According to PET-OMAD-S (machine-learned potential), orthorhombic Sn2Ge3 [Imma, No. 74] has a mean atomic volume of 27.4 Å^3/atom.
According to PET-OMat-S (machine-learned potential), rhombohedral BiRbTe2 [R-3m, No. 166] has a shear modulus (VRH average) of 14.33 GPa, an aggregate Young's modulus Y (VRH) of 35.91 GPa, a C11 of 45.73 GPa, a C12 of 11.80 GPa, a C13 of 15.99 GPa and a C33 of 38.79 GPa.